Calculated properties

When W4MoS10 (R3m) is calculated with HSE06+D3(BJ), the calculated maximum gap around the Fermi energy is 1.240 eV and the calculated energy gap between occupied and unoccupied states is 1.240 eV.